Computed values

Calculations on amorphous Si50Sc26Sr18Ta6 oxynitride with 37% N with HSE06 (remark: a learned potential made the glass) yield a calculated band gap (tail states included) of 4.098 eV. Calculations on amorphous silicon aluminum scandium oxynitride (Al/(Si+Al+Sc) = 0.34, Sc/(Si+Al+Sc) = 0.05, N/(N+O) = 0.28) with HSE06 (remark: a learned potential made the glass) yield a calculated band gap (tail states included) of 4.598 eV. Calculations on amorphous Si48Mg39Ta13 oxide with HSE06 (remark: a learned potential made the glass) yield a calculated band gap (tail states included) of 5.019 eV. Calculations on amorphous Al56Si44 oxide with HSE06 (remark: a learned potential made the glass) yield a calculated band gap (tail states included) of 5.693 eV. With HSE06, we obtain for amorphous Si52Ta31Y17 oxide (remark: a learned potential made the glass) a calculated band gap (tail states included) of 5.230 eV. Calculations on amorphous Si81La13Al6 oxynitride with 9% N with r2SCAN (remark: a learned potential made the glass) yield a calculated band gap (tail states included) of 3.713 eV. Calculations on amorphous Al52Si48 oxide with HSE06 (remark: a learned potential made the glass) yield a calculated band gap (tail states included) of 5.631 eV. Calculations on amorphous silicon yttrium aluminum oxynitride (Y/(Si+Y+Al) = 0.42, Al/(Si+Y+Al) = 0.06, N/(N+O) = 0.12) with HSE06 (remark: a learned potential made the glass) yield a calculated band gap (tail states included) of 5.096 eV. Calculations on amorphous lanthanum silicon oxynitride (Si/(La+Si) = 0.41, N/(N+O) = 0.24) with HSE06 (remark: a learned potential made the glass) yield a calculated band gap (tail states included) of 4.182 eV. With r2SCAN, we obtain for amorphous Si0.67Al0.33O1.83 (remark: a learned potential made the glass) a calculated band gap (tail states included) of 4.861 eV. Calculations on amorphous Sr40Si38Al22 oxide with r2SCAN (remark: a learned potential made the glass) yield a calculated band gap (tail states included) of 4.235 eV. Calculations on amorphous Al0.38Si0.3Ta0.25Y0.07O1.9 with HSE06 (remark: a learned potential made the glass) yield a calculated band gap (tail states included) of 5.081 eV.